DFT results

| formula | case | method | remark | result |
|---|---|---|---|---|
| reaction CH3OH* → CH3* + OH* on Rh(211) precovered with 1.7 (MeCp) per nm² | in-plane cell area 1.78 nm² | rev-vdW-DF2 | not checked against measurements; the layer has a lower arrangement that the search missed | reaction energy (each species adsorbed separately) -0.98 eV |
| the reaction [CH3][N]1[Si]2[N]([CH3])[C]12[CH3]* → cyclo[C(CH3)N(CH3)SiN(CH3)]* on Ni/Si-terminated NiSi(010) (axes b < a < c) | - | r²SCAN+rVV10//rev-vdW-DF2 | not checked against measurements | reaction energy (each species adsorbed separately) -0.05 eV |
| a-Y2O3 | reaction Y-O + H2 → Y-H + H-O of one molecule with one Y-O bond, one typical site: 2.29 Å bond, attacked Y with 6 O neighbors, leaving O with 4 Y neighbors, angles to the bond 99°, 114° and 120° | rev-vdW-DF2 on r²SCAN+rVV10 geometries | the same calculation in r2SCAN+rVV10 missed its lab check on reaction energies; a learned potential made the glass; other bonds change too; the search is unsure in glasses with a metal; the molecule splits at another bond first; the attacked bond doesn't fully break | reaction energy (from the free gas and the empty glass, negative if favourable) 1.12 eV |
| elementary step SiIN(CH3)2* → N(CH3)2* + SiI* on Ti5Si3(0001) with mixed Si/Ti termination | - | r²SCAN+rVV10//rev-vdW-DF2 | not checked against measurements; run without spin, with rev-vdW-DF2's change with spin added; the program warned about an electronic state | reaction energy (each species adsorbed separately) 0.11 eV |
| elementary step Al(CH3)Cl2* → Al(CH3)Cl* + Cl* at the Al/Ru-terminated (110) surface of RuAl | - | optB88-vdW//rev-vdW-DF2 | this method puts whole depositions too far uphill | reaction energy (each species adsorbed separately) 0.05 eV |
| reaction TaCp(CO)4* → Ta(cyclo[CCHCHCHCH])(CO)4* + H* on N-terminated ε-TaN(10-11) | - | optB88-vdW//rev-vdW-DF2 | this method puts whole depositions too far uphill; an adsorbate's ring lies on the surface, and has nearly left its metal | reaction energy (each species adsorbed separately) -1.33 eV |
| CHCHCCH(O)CH2CH2CC* + O* -> CCHCCH(O)CH2CH2CC* + OH* on Ir (100) | - | optB88-vdW//rev-vdW-DF2 | not checked against measurements | reaction energy (each species adsorbed separately) 0.34 eV |
| otherwise Cl-covered Ge(001)-2×1 | reaction Cl* + H* → HCl(g) (recombinative desorption) at the two atoms of one dimer (Ge-Cl and Sn-H), 2.56 nm² cell | HSE06-D3(BJ)//r²SCAN+rVV10 | not checked against measurements | reaction energy (to the separated products) 1.48 eV; reaction energy (to the adsorbed products, before desorption) 0.79 eV; desorption energy of the gaseous product 0.70 eV |
| the reaction HCHO* → CH2* + O* on Ru(0001) precovered with 1.3 hfac per nm² | 1.59 nm² cell, hfac: hexafluoroacetylacetonate | optB88-vdW//rev-vdW-DF2 | not checked against measurements | reaction energy (each species adsorbed separately) -1.14 eV |
| reaction Ni(tmeda)Cl* → NiCl* + tmeda* on Al-terminated NiAl(100) | tmeda: tetramethylethylenediamine | optB88-vdW//rev-vdW-DF2 | this method puts whole depositions too far uphill | reaction energy (each species adsorbed separately) 0.18 eV |
| reaction Mo(C6H6)2* + O* → Mo(C6H6)* + cyclo[CH(O)CHCHCHCHCH]* on Mo(111) | - | RPBE//rev-vdW-DF2 | this method puts whole depositions too far uphill | reaction energy (each species adsorbed separately) -2.57 eV |
| reaction SiH2Cl2* → SiHCl2* + H* on Si-terminated IrSi(011) (axes b < a < c) precovered with 4.4 PF3 per nm² | in-plane cell area 1.57 nm² | RPBE//rev-vdW-DF2 | not checked against measurements | reaction energy (each species adsorbed separately) 0.95 eV |